Calculated properties

Compound & System & Functional & Remark & Result \\
\hline
interstitial O near the interface of Si2N2O on Si(001) & 3.8 Å into the Si from interface 2, bonded to 2 Si at charge 0, Fermi level at the VBM of Si, against O2 molecules & HISS & one site in one model; not checked against measurements & formation energy (charge 0) -3.36 eV \\
single Ti adatom on single-layer WSe2 with its in-plane lattice constant expanded by 3% in both directions & - & DFT (PBEsol) & the same calculation in r2SCAN+rVV10 missed its lab check on barriers; a closer site of lower spin may have been missed & hopping diffusion barrier in the easiest direction 0.683 eV \\
reaction Si3H8* → SiH3SiH2* + SiH3* on Ni/Si-terminated NiSi(111) precovered with 1.9 (Cp) per nm² & 1.54 nm² cell & rev-vdW-DF2 & this method missed its lab check on clean surfaces' barriers & activation barrier from the adsorbed reactant 0.76 eV; reverse activation barrier from the separately adsorbed products 2.28 eV; energy of the transition state relative to the gas-phase reactant 0.16 eV \\
GaN & Mn substituting for Ga complexed with Li substituting for Ga (Mn_Ga–Li_Ga), charge 0, spin 1, about Cs symmetry, nucleus: Mn with 4 N at 1.71 to 1.84 Å, part of the defect and with the most spin & DD-PBE0 on HSE06 geometries & transition-metal guests' couplings missed their lab check; the orbital term is left out, and may be large & isotropic ⁵⁵Mn hyperfine coupling a -81.7 MHz; axial ⁵⁵Mn hyperfine coupling b (A∥ = a + 2b) -25.2 MHz \\